DFT results

AlLa3O6 in Cmc21 by r2SCAN => bulk modulus K 125 GPa
GaBe2Ru2 in P4/mbm by r2SCAN => bulk modulus K 218 GPa
Ta16CrMg7O48 in Fmmm by PBEsol => bulk modulus K 188 GPa
Sn7RhAg16Te8S16 in P1 by r2SCAN+rVV10 => bulk modulus K 41 GPa
Sr3Ni7N4 in Immm by r2SCAN => bulk modulus K 108 GPa
Mo4Ti in R-3m by r2SCAN => bulk modulus K 239 GPa
Fe5B2 in Cmmm by r2SCAN => bulk modulus K 208 GPa
TiDyGe in P4/nmm by r2SCAN => bulk modulus K 93 GPa
CuIr2Y2 in Immm by r2SCAN => bulk modulus K 131 GPa
SnHf3 in Cmcm by r2SCAN+rVV10 => bulk modulus K 124 GPa
InAcSr in P63/mmc by r2SCAN => bulk modulus K 33 GPa
NbCo3Li2O8 in P4332 by r2SCAN+rVV10 => bulk modulus K 155 GPa
GaNb36Si23 in Pmm2 by r2SCAN => bulk modulus K 202 GPa
NiGdGe in Pnma by r2SCAN => bulk modulus K 105 GPa
Al2Ni3Ca in P6/mmm by r2SCAN => bulk modulus K 116 GPa
GaNi2Gd in Pnma by r2SCAN => bulk modulus K 111 GPa
GaCu6O8 in Fm-3m by r2SCAN => bulk modulus K 156 GPa
ThGe in Pnma by r2SCAN => bulk modulus K 87 GPa
TaSr6O8 in Fm-3m by r2SCAN => bulk modulus K 88 GPa
MoV2Ti in Immm by r2SCAN => bulk modulus K 164 GPa
TcMo4Ti3Cu24Se32 in I-42m by r2SCAN => bulk modulus K 38 GPa
InSiSe3 in P-31m by r2SCAN => bulk modulus K 23 GPa
Nb6Si5 in Ibam by r2SCAN => bulk modulus K 197 GPa
NaGaSiO4 in P63 by r2SCAN => bulk modulus K 54 GPa
La6Rh3Te in P21/m by r2SCAN+rVV10 => bulk modulus K 52 GPa
InSbBr6 in C2 by r2SCAN+rVV10 => bulk modulus K 14 GPa
Sr4BiTaV6O22 in P1 by r2SCAN => bulk modulus K 77 GPa
Zr4CN3 in R-3m by r2SCAN+rVV10 => bulk modulus K 258 GPa
AlTbGe2O7 in P21/c by r2SCAN+rVV10 => bulk modulus K 153 GPa
Li3Fe2CrO6 in C2/m by r2SCAN => bulk modulus K 133 GPa
SnScCuS3 in Cmc21 by r2SCAN+rVV10 => bulk modulus K 48 GPa
LaNiAsH in P4/nmm by r2SCAN => bulk modulus K 86 GPa